DFT results

Within r2SCAN, tungsten incorporated on the molybdenum sublattice (WMo) in MgMo2Si2 (P4/mbm, no. 127) (1/12 substitution) is found to have a substitution energy of 0.68 eV.